Within PET-OMat-S (machine-learned potential), a neutral Sb interstitial in Mg3Sb2 (space group C2/m) (under -2% of biaxial strain in the (10-10) plane, 30-atom cell, Mg-rich) is found to have a defect formation energy of 2.7 eV.
Within PBE, the v(Te) (q = 0) defect (site 1 of 2) in monoclinic Pb8SSe3Te4 (space group C2/m) (32-atom cell, μ_i = μ_i(pure element)) (remark: doubtful: it includes the strain energy of another functional's geometry) is found to have a defect formation energy of 1.7 eV.
A neutral H interstitial in WMoS2Te2 (space group P-6m2) (24-atom cell, from the pure elements) was studied in PBE (remark: doubtful: it includes the strain energy of another functional's geometry), where its defect formation energy equals 0.2 eV.
Within PBEsol, a neutral Si vacancy (next to 1 Ge, 4 Si and 5 W) in W3GeSi5 (space group Fmm2) (27-atom cell, from the pure elements) is found to have a defect formation energy of 2.7 eV.
Within LDA, the v(Ti) (q = 0) defect in orthorhombic ordered Zr0.5Ti0.5Si (space group Pmn2_1) (32-atom cell, μ_i = μ_i(pure element)) (remark: doubtful: it includes the strain energy of another functional's geometry) is found to have a defect formation energy of 3.5 eV.
Within PBE, a neutral O vacancy in MgAl2O4 spinel (space group Fd-3m) (28-atom cell, from the pure elements) is found to have a defect formation energy of 6.6 eV.
Within r2SCAN, the v(Si) (q = 0) defect in tetragonal FeLaSi (space group P4/nmm) (24-atom cell, μ_i = μ_i(pure element)) is found to have a defect formation energy of 4.3 eV.
Within AM05, the v(Sc) (q = 0) defect (site 2 of 3) in rhombohedral AlSc3YN5 (space group R3m) (30-atom cell, μ_i = μ_i(pure element)) (remark: doubtful: it includes the strain energy of another functional's geometry) is found to have a defect formation energy of 9.6 eV.
The v(Zn) (q = 0) defect (site 1 of 2) in trigonal Zn2MgTe3 (space group P3m1) (24-atom cell, μ_i = μ_i(pure element)) was studied in PBEsol, where its defect formation energy equals 2.4 eV.
Experimentally, Pd (fcc, Fm-3m) has a vacancy formation energy of 1.85 eV. The v(Pd) (q = 0) defect in tetragonal Pd (space group I4/mmm) (27-atom supercell at +1% equibiaxial strain parallel to (001), pure elements as reservoirs) was studied in PBEsol, where its defect formation energy equals 1.5 eV.
A neutral Ga vacancy in GaAl3O6 (space group R3) (40-atom cell, from the pure elements) was studied in SevenNet-0 (machine-learned potential), where its defect formation energy equals 8.1 eV.
Within SevenNet-l3i5 (machine-learned potential), the v(O) (q = 0) defect in tetragonal IrO2 (space group P4_2/mnm) (24-atom cell, O-rich growth conditions) is found to have a defect formation energy of 3.6 eV.
Within PBE, the Y(i) (q = 0) defect in monoclinic Ta2LuYO8 (space group C2) (24-atom cell, μ_i = μ_i(pure element)) (remark: doubtful) is found to have a defect formation energy of 3.4 eV.
The v(La) (q = 0) defect (12-fold site) in hexagonal La8Te (space group P-62m) (27-atom cell, Te-rich growth conditions) was studied in SevenNet-0 (machine-learned potential), where its defect formation energy equals 0.5 eV.
The Se(Bi) (q = 0) defect (site 2 of 2) in monoclinic Bi2Sb2SeTe5 (space group Cm) (30-atom cell, μ_i = μ_i(pure element)) was studied in LDA (remark: doubtful: it includes the strain energy of another functional's geometry), where its defect formation energy equals 1.5 eV.
Within SevenNet-l3i5 (machine-learned potential), the v(Ta) (q = 0) defect (site 2 of 2) in rhombohedral ordered Ta0.6Nb0.4C (space group R-3m) (40-atom cell, μ_i = μ_i(pure element)) is found to have a defect formation energy of 4.3 eV.
Within MACE-MPA-0 (machine-learned potential), a neutral N vacancy (next to 4 Hf and 2 Ti) in TiHfCN (space group I-4m2) (32-atom cell, from the pure elements) is found to have a defect formation energy of 4.0 eV.
The v(S) (q = 0) defect in rock-salt PbS (54-atom cell, S-rich growth conditions) was studied in PBEsol, where its defect formation energy equals 2.2 eV.
Within SevenNet-0 (machine-learned potential), the v(O) (q = 0) defect (site 2 of 6) in orthorhombic ordered Hf0.25Zr0.75O2 (space group Pmm2) (24-atom cell, μ_i = μ_i(pure element)) is found to have a defect formation energy of 6.1 eV.
Within PBE, a neutral O vacancy (next to 2 Nb, 4 O and 2 Y) in YNbO4 (space group P21) (24-atom cell, from the pure elements) (remark: doubtful: it includes the strain energy of another functional's geometry) is found to have a defect formation energy of 4.9 eV.
Within SevenNet-0 (machine-learned potential), the O(i) (q = 0) defect in fcc Pt (27-atom cell, μ_i = μ_i(pure element)) is found to have a defect formation energy of 0.8 eV.
Within r2SCAN, the v(Zn) (q = 0) defect (site 1 of 3) in trigonal ordered Mg0.5Zn0.5O (space group P3m1) (48-atom cell, μ_i = μ_i(pure element)) is found to have a defect formation energy of 5.9 eV.
Within PBE, a neutral K vacancy in KNbO3 (space group Amm2) (30-atom cell, from the pure elements) is found to have a defect formation energy of 4.3 eV.
The v(F) (q = 0) defect in tetragonal PaNa3F8 (space group I4/mmm) (24-atom cell, μ_i = μ_i(pure element)) was studied in PBEsol, where its defect formation energy equals 4.6 eV.